Computed values

ωB97M-V//ωB97X-D3(BJ) gives the gas-phase dissociation ZrCl3(NSi2H6)⁺ → ZrCl3 + NSi2H6⁺ (rearranged) (remark: not checked against measurements) an energy change on dissociation at 0 K of 0.82 eV. r²SCAN on r²SCAN+rVV10 geometries predicts that a C atom (bonded to 3 H and B; C-B 1.61 Å; one of 2 alike) of intact adsorbed BMe3 on Ru(0001), with a quarter layer of O in hcp hollows (2×2) (coverage 0.99 per nm²) has a Bader effective charge of carbon in the ground state of -0.57 e, a C Bader charge (core-hole state, incl. hole charge) of -1.33 e, an adsorbate Bader electron gain in the core-hole state (overstates charge transfer) of 0.28 and a spread of the C 1s initial-state shifts across like atoms (highest minus lowest) of 0.07 eV. transition-state theory on ωB97M-V//r²SCAN+rVV10 predicts that acetylacetone (enol) adsorbed on hydroxylated m-ZrO$_2$($\bar{1}$11), bridging OH coverage 4.5 nm⁻² (1.33 nm² cell) (remark: not checked against measurements) has a k$_B$ T² d ln k$_{des}$/dT for molecular desorption at 250 °C of 1.24 eV, a common logarithm of k$_{des}$ in s⁻¹ for the molecularly adsorbed species leaving intact at 150 °C of 3.7, a common logarithm of k$_{des}$ in s⁻¹ for the molecularly adsorbed species leaving intact at 250 °C of 6.6, a common logarithm of k$_{des}$ in s⁻¹ for the molecularly adsorbed species leaving intact at 350 °C of 8.5 and a common logarithm of k$_{des}$ in s⁻¹ for the molecularly adsorbed species leaving intact at 450 °C of 9.8. detailed balance with unit sticking on RPBE//rev-vdW-DF2 gives MoOBr adsorbed on Si-terminated Mo3Si(110) (remark: the same calculation in rev-vdW-DF2 missed its lab check on binding energies) a log₁₀ of the desorption rate coefficient in s⁻¹ at 200 °C of -22.8, a log₁₀ of the desorption rate coefficient in s⁻¹ at 300 °C of -15.6 and a log₁₀ of the desorption rate coefficient in s⁻¹ at 400 °C of -10.6. rev-vdW-DF2 gives substitutional Cr–Se vacancy complex, with Cr at the Mo site, in freestanding monolayer 2H-MoSe$_2$ (remark: a lower bound, as the guest's own compounds aren't counted; not checked against measurements) a formation energy of the neutral defect under Mo-rich conditions, with μ_Cr referenced to bcc Cr of 2.67 eV and a formation energy of the neutral defect under Se-rich conditions, with μ_Cr referenced to bcc Cr of 1.74 eV. DFT-LDA gives Ca-doped SrZrO$_3$ perovskite (6 Ca replacing Sr per 8 f.u.) (one quasi-random cell, stress-free, space group P21/m) (remark: not checked against measurements) a calculated E$_{gap}$ of 4.0 eV. ωB97M-V//r²SCAN+rVV10 gives the etch step Br2(g) → Br (on 1 O and 2 Sr) + Br (on 2 Sr) (Br2 breaking its Br-Br bond) on clean SrO-terminated (001) surface of tetragonal SrTiO$_3$ (1.21 nm² cell) (remark: not checked against measurements) a forward activation energy, relative to the initial state (IS) of -0.07 eV, an apparent activation barrier relative to the separated reactants of -1.55 eV, a barrier height for the reverse reaction of 0.28 eV and a highest overall barrier between any state and a later state on the energy profile of 0.00 eV. GGA-PBEsol predicts that scandium-doped ZrO$_2$ in the polar Pca2_1 phase, Sc on 6.25% of cation sites with compensating V_O on 1.56% of O sites ((001) film at -1% biaxial strain, one quasi-random Zr30Sc2O63 cell, uniform polarization reversal through the tetragonal structure) (remark: the same calculation in r2SCAN+rVV10 missed its lab check; real films switch at far lower fields) has an intrinsic coercive field from the maximum slope of the switching path, forward of 8.2 MV/cm and an E$_c$,int from the path's maximum slope, backward direction of 7.7 MV/cm. r²SCAN+rVV10 predicts that a freestanding HfO$_2$ membrane with (112) faces and 8 cation layers, derived from the tetragonal P42/nmc polymorph (indexed on a 3.6 × 3.6 × 5.2 Å cell, with 3 NH3 taken up on each face per 36 Å² cell) (remark: not checked against measurements; the film left that phase as it relaxed, and what it became depends on the search) has an average Bader charge on surface O atoms bonded to 3 cations of -1.31 e, a mean metal–ligand bond length of surface OH species attached to 1 metal centre of 2.05 Å and a ⟨q$_{Bader}$⟩ of μ_1-OH at the surface of -0.72 e. rev-vdW-DF2 predicts that Mo–O bond cleavage in adsorbed MoO on Mo(321), leaving Mo* and O* (remark: this method puts whole depositions too far uphill) has a reaction energy relative to isolated adsorbed species, without coadsorbate interactions of 0.19 eV. harmonic transition-state theory on r²SCAN+rVV10//rev-vdW-DF2 predicts that CH$_2$OH(ads) → CH$_2$(ads) + OH(ads) on NiSi(010) (Ni–Si termination, axis order b < a < c) (remark: the same calculation in rev-vdW-DF2 missed its lab check on barriers) has a log10 of the forward rate coefficient in s⁻¹ at 200 °C of 8.8, a log10 of the forward rate coefficient in s⁻¹ at 300 °C of 9.6, a log10 of the forward rate coefficient in s⁻¹ at 400 °C of 10.2 and a base-10 logarithm of the per-site reverse rate constant in s⁻¹ at 300 °C and unit coverages of -4.8. HSE06 ΔSCF on r²SCAN geometries predicts that the (H$_\text{i}$–Sn$_\text{Si}$) defect complex in α-quartz silica (charge +1, atom: Si with 4 O at 1.59 to 1.71 Å, 2.3 Å from the defect) (remark: such values missed their lab check; the frozen core may make Si's shifts 10 to 20% too large) has a Si 2p XPS chemical shift relative to the defect-free host of 1.48 eV. rev-vdW-DF2 gives SiCl$_3$F* → SiCl$_2$F* + Cl* on C49 TiSi$_2$(021) (Si-terminated, a < c < b setting) (remark: this method missed its lab check; the saddle is mainly another motion than the bond's breaking) an E$_a$ from the adsorbed reactant of 0.52 eV and a transition-state energy referenced to the vapour-phase reactant of 0.18 eV. DLPNO-CCSD(T)/CBS//B3LYP-D4 plus ωB97M-V/SMD solvation predicts that the reaction SiH(NH$_2$)$_3$ + H$_2$O$_2$ → Si(OH)(NH$_2$)$_3$ + H$_2$O in aqueous solution (undissociated molecules at 1 mol/L in pure water, no explicit solvent) (remark: checked against only a few measurements) has a free energy of reaction ΔG$_r$ (T = 25 °C) of -457.9 kJ/mol. r²SCAN+rVV10//PBE0-D3(BJ) predicts that the gas-phase reaction CoCl2 → CoCl + Cl has a heat of reaction, ΔH, at 298 K of 426.4 kJ/mol. LC-ωPBE-D3(BJ)/SMD//B3LYP-D4 predicts that water attack facilitated by H$_3$PO$_4$(aq) on the SiN_x model cluster SiF$_3$-N(SiH$_3$)$_2$ with rupture of the Si–N bond (3 further explicit waters, etchant at 1 mol/L, associative path) (remark: this method missed its lab check; in ωB97M-V/SMD it lies below a neighboring minimum, so is no barrier from that side) has a Gibbs energy ΔG at 25 °C of transition state 2 (2 hydrogen transfers) referenced to infinitely separated reactants of 19.6 kJ/mol. PBE0-D3(BJ) predicts that the gas-phase reaction ZnCl(NHMe) → ZnHCl + HN=CH2 (remark: not checked against measurements) has a H$_{TS}$ − H$_{reactants}$ at 298 K, single step of 181.2 kJ/mol and a ΔS‡ (298 K, 1 bar), one step of -14 J/(mol K). r²SCAN on r²SCAN+rVV10 geometries predicts that a surface Si atom (bonded to 3 C, and to O of the adsorbate; level with the adsorbate-free surface's top heavy atom; one of 2 alike) beside reacted O3 (split into OH (with H from the slab, on Si) and HO2 (with H from the slab, on Si)) on Si-terminated (0001) surface of 4H-SiC with one hydrogen atom adsorbed on each terminal Si (coverage 1.02 per nm²) (remark: other products may be lower) has a Bader effective charge of silicon in the ground state of 2.89 e, a Si Bader charge (core-hole state, incl. hole charge) of 2.14 e and a spread of the Si 2p3/2 initial-state shifts across like atoms (highest minus lowest) of 0.28 eV. PBEsol ΔSCF on HSE06 geometries predicts that a Si atom (bonded to 1 H at 1.48 Å and 3 Si at 2.31 to 2.35 Å; 0.9 Å into the Si from the interface) in a stack of SiO$_2$/Si(110) stack (remark: atoms' shifts narrowly missed their lab check; one small model of the interface; the frozen core made Si's shifts 12% too large in test molecules) has a silicon 2p binding energy minus its average over the interior of the Si layer of -0.26 eV, an initial-state contribution to the Si 2p core-level shift relative to the mean line inside the Si of -0.58 eV and a ΔBE(Si 2p) from final-state screening (vs. silicon interior average) of 0.32 eV. r²SCAN-D4//PBE0-D3(BJ) gives the gas-phase reaction [Sn(OH)2]2 → 2 Sn(OH)2 (remark: not checked against measurements) a ΔH$_{diss}$(298 K) of 156.0 kJ/mol. ωB97X-D3(BJ) predicts that the gas-phase ligand exchange TiCpCl3 + Al(CH3)3 → Ti(CH3)CpCl2 + Al(CH3)2Cl has a first reactant's reacting Ti–Cl bond length of 2.21 Å, a Mayer bond order of the reacting Ti-Cl bond in the first reactant of 1.14, a Hirshfeld charge of Ti in the first reactant of 0.35 e, a second reactant's reacting Al–C bond length of 1.96 Å, a Mayer bond order of the reacting Al-C bond in the second reactant of 1.05 and a q(Al) (Hirshfeld, second reactant) of 0.59 e. scalar-relativistic ωB97M-V predicts that a pair of neutral Nb and Os atoms in vacuum (lowest electronic state found, spin-unrestricted) (remark: unlike r2SCAN's) has a net number of unpaired spins at a separation of 0.8 Å of 1. transition-state theory on r²SCAN+rVV10 predicts that the reaction O-H* + MoCl5 → O-MoCl4* + HCl at a full inhibitor layer of acetylacetone (enol) (bound by Hacac + OH* → C5H7O2* + H2O; 3.6 per nm²), less one molecule per cell, on amorphous Al$_2$O$_3$ surface with an OH density of 7.2 nm⁻² (1.11 nm² cell, gas at 10 Pa) (remark: not checked against measurements; a product has no bond to the surface, and might desorb; a surface atom is drawn up, over an unknown barrier; from a constrained structure, not a true saddle; one patch of a glass that a learned potential made; the slab has a lower form; the top may be a constrained point on the way into the layer; with estimated vibrations) has a log10 of the reverse rate constant in s⁻¹ at 400 °C of 0.4. r²SCAN gives N on O's site in amorphous In-Zn oxide (In:Zn = 1:1) (charge -1, as a nitride ion, with N bonded to Zn at 1.88 Å, Zn at 1.99 Å, Zn at 2.01 Å, In at 2.17 Å) (remark: a learned potential made the glass) an ω$_{max}$ of the defect (harmonic, host fixed) of 623 1/cm and a QTAIM charge of that N atom of -1.53 e. HSE06 ΔSCF on r²SCAN geometries predicts that a Zn atom (neighbours O at 1.89, 1.93, 2.16 and 2.24 Å; nearest metal Ga at 2.70 Å; 2.95 Å from the defect) at an O vacancy (charge +2; the missing O was bonded to 1 In, 1 Ga and 1 Zn; nearest metals In at 2.5 Å, Zn at 2.7 Å, Ga at 2.8 Å, Zn at 3.0 Å and In at 3.1 Å) in amorphous InGaZnO4 of low density (5.24 g/cm³) (remark: not checked against measurements; a learned potential made the glass; without the cell's charged background, about 0.2 eV higher per unit of positive charge) has a XPS chemical shift ΔE$_b$ of the Zn 2p level relative to its mean in the defect-free film of 1.12 eV. r²SCAN+rVV10 predicts that the 4-cation-layer rutile (P42/mnm) TiO$_2$(110) slab in vacuum (2×1 cell, with 4 H2O taken up on each face per 38 Å² cell) (remark: not checked against measurements; these methods wrongly put other TiO2 phases below rutile) has a relative energy (bulk P42/mnm rutile plus free H$_2$O at 0 K taken as zero) of -210.6 meV per cation. GGA-PBEsol predicts that wurtzite Al0.75Sc0.25N with Ga on 8.33% of the cation sites ((0001) film at -3% biaxial strain, one quasi-random Al32Sc12Ga4N48 cell, uniform polarization reversal through the layered hexagonal structure) (remark: not checked against measurements) has a ferroelectric switching barrier of 509.6 meV per formula unit and an energy of the switched state referenced to the as-built state, dopants staying on the same sites of 4.6 meV per formula unit. B3LYP-D4/C-PCM with 12 explicit outer waters predicts that [ZrCl$_2$(OH)$_2$(H$_2$O)$_2$](aq) (octahedral, singlet) has an av. Zr–Cl bond distance of 2.522 Å, an average Zr–OH bond length of 1.988 Å, a mean bond length ⟨Zr–O$_w$⟩ of 2.280 Å, a n$_{HB}$ donated to outer-shell waters of 6 and a hydrogen-bond number N$_{HB}$ (donor: outer waters, acceptor: solute) of 4. scalar-relativistic CCSD(T) predicts that a pair of neutral I and Tl atoms in vacuum (lowest electronic state found, relative to the separate atoms) (remark: not checked against measurements; lacks spin-orbit coupling, which matters here) has a potential energy of interaction with the atoms 2 Å apart of 3.879 eV, a potential energy of interaction with the atoms 2.2 Å apart of -0.307 eV and a potential energy of interaction with the atoms 2.4 Å apart of -2.303 eV. ωB97M-V without VV10//ωB97X-D3(BJ) predicts that gaseous Fe(CO)3 (name: tricarbonyliron) has a permanent dipole moment of 1.19 D. scalar-relativistic ωB97M-V gives an isolated pair of neutral Mo and Ir atoms (lowest electronic state found, head-on collision, by centre-of-mass energy) (remark: not checked against measurements) a closest-approach distance at 300 eV of 0.952 Å, a closest-approach distance at 1000 eV of 0.723 Å and a closest-approach distance at 3000 eV of 0.530 Å. r²SCAN+rVV10//rev-vdW-DF2 gives the H-transfer step from adsorbed CHNC(CH₃)NC to the Rh(111) surface, CHNC(CH₃)NC* → CNC(CH₃)NC* + H* (remark: the same calculation in rev-vdW-DF2 missed its lab check; no saddle, as the path falls straight to the products; the slab's lower magnetic state isn't used) a proposed-path barrier height above the adsorbed initial state of 0.79 eV.